DFT results

formula & symmetry & system & method & remark & density of states within about 0.4 eV of the Fermi level [states/eV per atom] \\
\hline
BaTeSe2 & P4mm & K substituting for Ba, 1 in 8 & HSEsol & - & 0.192 \\
B1 CdO & - & - & HSE06 hybrid DFT & doubtful: the average over energy may be far from the value at the Fermi level itself, and can even change the other way & 0.017 \\
Au3Ag7Zn & P3 & neutral gold interstitial (Au(i)), 33-atom cell & r2SCAN meta-GGA & doubtful & 0.242 \\
Pd2NiGe4 & C2/m & - & HSE12s & - & 0.320 \\